DFT-r2SCAN run on PbGe(PO4)2 in C2/c, #15, at T = 300 K finished: phonon frequency at 50% of cumulative κ_lat (grain size 100 nm) = 142 cm^-1, phonon frequency at 90% of cumulative κ_lat (grain size 100 nm) = 428 cm^-1
r2SCAN+U run on SrMgVF6 in P-31c, #163, at T = 600 K finished: phonon frequency at 50% of cumulative κ_lat (grain size 100 nm) = 58 cm^-1, phonon frequency at 90% of cumulative κ_lat (grain size 100 nm) = 166 cm^-1
DFT-r2SCAN run on Ho3GaS6 in Cmc21, #36, at T = 600 K finished: phonon frequency at 50% of cumulative κ_lat (grain size 100 nm) = 43 cm^-1, phonon frequency at 90% of cumulative κ_lat (grain size 100 nm) = 109 cm^-1
DFT-r2SCAN run on Y2BiIrO8 in Cmmm, #65, at T = 300 K finished: phonon frequency at 50% of cumulative κ_lat (grain size 100 nm) = 86 cm^-1, phonon frequency at 90% of cumulative κ_lat (grain size 100 nm) = 207 cm^-1
r2SCAN+rVV10 run on TeO3 in C2/m, #12, at T = 300 K finished: phonon frequency at 50% of cumulative κ_lat (grain size 100 nm) = 97 cm^-1, phonon frequency at 90% of cumulative κ_lat (grain size 100 nm) = 282 cm^-1
r2SCAN+rVV10 run on LaTeCl in P4/nmm, #129, at T = 300 K finished: phonon frequency at 50% of cumulative κ_lat (grain size 100 nm) = 76 cm^-1, phonon frequency at 90% of cumulative κ_lat (grain size 100 nm) = 183 cm^-1
r2SCAN+rVV10 run on BaAg2ZrS4 in I222, #23, at T = 300 K finished: phonon frequency at 50% of cumulative κ_lat (grain size 100 nm) = 34 cm^-1, phonon frequency at 90% of cumulative κ_lat (grain size 100 nm) = 227 cm^-1
r2SCAN+rVV10 run on TiOF2 in C2221, at 600 K finished: phonon frequency at 50% of cumulative κ_lat (grain size 100 nm) = 88 cm^-1, phonon frequency at 90% of cumulative κ_lat (grain size 100 nm) = 752 cm^-1